Task: estimate the HSE06 hybrid DFT result for N_O near the a-HfO2/a-InGa3Zn2O8 interface (2.3 Å into the amorphous InGa3Zn2O8 from interface 1, at a site bonded to 2 Ga + 1 In) (remark: one site in one model; the glass itself may hold the carrier; includes a wider rearrangement of the stack; not converged with the cell's size; this method missed its lab check).
Answer: +1/0 trap level above the valence band edge of amorphous InGa3Zn2O8 2.31 eV, (+1/0) charge transition level below the CBM of amorphous InGa3Zn2O8 0.55 eV, +1/0 trap level above the valence band edge of amorphous HfO2 1.82 eV, (+1/0) charge transition level below the CBM of amorphous HfO2 3.74 eV, 0/-1 trap level above the valence band edge of amorphous InGa3Zn2O8 2.53 eV and (0/-1) charge transition level below the CBM of amorphous InGa3Zn2O8 0.33 eV

Q: What does HISS give for an O vacancy with added N near the interface of amorphous Al2O3 on amorphous InGa3Zn2O8 (1.1 Å into the amorphous InGa3Zn2O8 from interface 1) (remark: one site in one model; the passivant doesn't stay bonded at the defect; includes a wider rearrangement of the stack; an unsure charge correction; its depth differs with its charge; the same calculation in HSE06 missed its lab check)?
A: The +5/+4 trap level above the valence band edge of amorphous InGa3Zn2O8 is 1.73 eV.